Simulation summary

HSE predicts that A-type La<sub>2</sub>O<sub>3</sub> has a computed band gap of 5.26 eV. Measurements on it find a band gap of 6.0 eV (approximate).
BEEF-vdW gives Ca<sub>2</sub>HfZrP<sub>4</sub> (space group P2/m, monoclinic) a computed band gap of 0.00 eV.
HSE gives NaHgBiBr<sub>3</sub>Cl<sub>3</sub> (space group P1, triclinic) a computed band gap of 3.94 eV.
r²SCAN+rVV10 gives LiZnAs (space group P4/nmm, tetragonal) a computed band gap of 1.13 eV. Experiment gives LiZnAs (F-43m) a band gap of 1.5 eV (direct).